First-principles data

| formula | system | method | remark | result |
|---|---|---|---|---|
| clean GaN(10-10) | reaction NH3(g) → NH2* + H* (dissociative adsorption; NH2 goes to the Ga atom and H to the N atom) at two top atoms that surface each other across a trough (bare Ga and bare N), 1.32 nm² cell | r2SCAN+rVV10 | not checked against measurements | E$_{ads}$ before reaction (negative = bound) -1.67 eV; ΔE$_{rxn}$ from the separated reactants to the product -1.69 eV |
| low-cristobalite SiO$_2$(101) with 4.9 single silanol groups per square nanometre | reaction O-SiH(NMe2)2* + NH3 → O-SiH(NH2)(NMe2)* + HNMe2 (co-reactant's ligand exchange; following O-H* + SiH(NMe2)3 → O-SiH(NMe2)2* + HNMe2; the grafted Si is bonded to one O of the surface), in-plane supercell area 1.63 nm² | ωB97M-V//r2SCAN+rVV10 | not checked against measurements | E$_{ads}$ before reaction (negative = bound) -0.65 eV; overall reaction energy, from separated reactants to separated products 0.23 eV; reaction energy ΔE, separated reactants → separated products, at the most favorable site found -0.09 eV; reaction energy from separated reactants to adsorbed products, before desorption -0.51 eV; product desorption energy 0.74 eV |
| amorphous Al$_2$O$_3$ with 7.2 F/nm² | ligand transfer F* + AlCl(CH3)2 → CH3* + AlFCl(CH3), which hands CH3 to a top Al atom (originally bonded to 2 O and 2 F), 1.11 nm² slab cell | r2SCAN+rVV10 | not checked against measurements; one patch of a glass that a learned potential made; the surface is metastable, as it has a lower form | E$_{ads}$ before reaction (negative = bound) -1.98 eV; net reaction energy including product desorption, relative to the separated reactants -0.10 eV; reaction energy from the separated reactants to the adsorbed products, before desorption -1.45 eV; E$_{des}$ of the gaseous product 1.34 eV |
| mono-Cl-terminated Ge(111), one Cl per top-layer Ge | etch step (*Ge)3GeCl + H(g) → (*Ge)2GeHCl + *Ge• (H• breaking the Ge-Ge back bond), 1.25 nm² slab cell | r2SCAN+rVV10 | not checked against measurements | E$_{ads}$ before reaction (negative = bound) -0.06 eV |